Computed values

- Pu₃PbK₄O₁₂ (R-3, rhombohedral): r2SCAN+U calculated band gap 1.23 eV
- Al₅Mn₃ (I4/mmm, tetragonal): DFT (r2SCAN) Mn 3d projected DOS at the Fermi level (states/eV per Mn atom) 0.43, Al 3p projected DOS at the Fermi level (states/eV per Al atom) 0.11